Simulation summary

| Crystal | Space group | Method | Remark | Result |
|---|---|---|---|---|
| ZrSiC2 | R3m | MACE-MPA-0 (machine-learned potential) | doubtful: the cell is unstable against strain in DFT | elastic constant C11 110.5 GPa; elastic constant C12 184.4 GPa; elastic constant C13 93.25 GPa; elastic constant C33 237.9 GPa; elastic constant C44 -4.27 GPa |
| ordered Ta0.5Nb0.5Al | Fm-3m | PET-OMat-S (machine-learned potential) | doubtful: the cell is unstable against strain in DFT | elastic constant C11 -18.61 GPa; elastic constant C12 224.4 GPa; elastic constant C44 40.82 GPa |